Crystal & Case & Method & Remark & Electric quadrupole coupling constant C_Q of the O-17 nucleus [MHz] \\
\hline
a-InGaZnO$_{4}$ obtained at a quenching rate of 3 K ps⁻¹ & O atom (bonded to 1 In and 3 Zn at 1.93 to 2.16 Å), defect-free, quenched sample 4 & HSE06 on r²SCAN geometries & such values missed their lab check; a learned potential made the glass; the sign means little, as η is near 1 & -2.45 \\